First-principles data

formula & case & functional & remark & result \\
\hline
surface reaction CHC_ads → C2_ads + H_ads on HfN(100), Hf/N termination & - & rev-vdW-DF2 & this method missed its lab check; the program warned about an electronic state & transition-state energy relative to the adsorbed reactant 1.54 eV \\
surface reaction CH$_2$NH_ads → CHNH_ads + H_ads on tetragonal MoSi$_2$(110) terminated by both Mo and Si atoms & - & rev-vdW-DF2 & this method missed its lab check & transition-state energy relative to the adsorbed reactant 0.62 eV; E$_{TS}$ relative to the gas-phase reactant -1.54 eV \\
surface reaction CH$_3$CH$_2$CH$_2$_ads → CH$_3$CHCH$_2$_ads + H_ads on NiSi(111), Ni/Si termination & - & r²SCAN+rVV10//rev-vdW-DF2 & the same calculation in rev-vdW-DF2 missed its lab check; the barrier may be too low, as DFT didn't follow the whole path & transition-state energy relative to the adsorbed reactant 1.47 eV \\
loss of one N atom from adsorbed CH$_3$N to the Ru(10$\bar{1}$5) surface, leaving CH$_3$* and N* & - & RPBE//rev-vdW-DF2 & - & transition-state energy relative to the adsorbed reactant 1.41 eV \\
cyclo[CH$_2$CH$_2$CH$_2$CH$_2$CH]* → cyclo[CH$_2$CH$_2$CH$_2$CHCH]* + H* on the Si-terminated (110) surface of Mo$_3$Si & - & RPBE//rev-vdW-DF2 & - & transition-state energy relative to the adsorbed reactant 1.21 eV \\
the reaction Ta(N(CH3)2)5(NH3)* → Ta(N(CH3)2)5* + NH3* on N-terminated ε-TaN(10-11) & - & r²SCAN+rVV10//rev-vdW-DF2 & the same calculation in rev-vdW-DF2 missed its lab check & transition-state energy relative to the adsorbed reactant 0.07 eV \\
the reaction SiClI* → SiCl* + I* on Si-terminated ZrSi2(021) (axes c < a < b) & - & RPBE//rev-vdW-DF2 & - & transition-state energy relative to the adsorbed reactant 0.26 eV \\
reaction SiCl$_2$N(CH$_3$)$_2$* → N(CH$_3$)$_2$* + SiCl$_2$* on Ni-terminated δ-Ni$_2$Si(100) (axes b < a < c) & - & r²SCAN+rVV10//rev-vdW-DF2 & the same calculation in rev-vdW-DF2 missed its lab check & transition-state energy relative to the adsorbed reactant 1.14 eV \\
elementary step *Al(acac)Cl → *AlCl + *acac over Al/Co-terminated CoAl(110) & acac: acetylacetonate & r²SCAN+rVV10//rev-vdW-DF2 & the same calculation in rev-vdW-DF2 missed its lab check; the program warned about an electronic state; DFT didn't follow the whole path; the slab's lower magnetic state isn't used & transition-state energy relative to the adsorbed reactant 0.72 eV \\
surface reaction AlH$_2$Cl_ads → AlHCl_ads + H_ads on NiAl(110), Al/Ni termination & - & RPBE//rev-vdW-DF2 & the top lies below the separated reactants or products & transition-state energy relative to the adsorbed reactant -0.01 eV; E$_{TS}$ relative to the gas-phase reactant -1.42 eV \\
AlH(CH$_3$)$_2$I(a) → AlH(CH$_3$)$_2$(a) + I(a) on the Al-terminated (110) face of Al$_3$Ta & - & rev-vdW-DF2 & this method missed its lab check; the barrier may be too low, as DFT didn't follow the whole path & transition-state energy relative to the adsorbed reactant 0.40 eV \\
the reaction C2H5* → C2H4* + H* on Co(0001) & - & r²SCAN+rVV10//rev-vdW-DF2 & the same calculation in rev-vdW-DF2 missed its lab check & transition-state energy relative to the adsorbed reactant 0.26 eV \\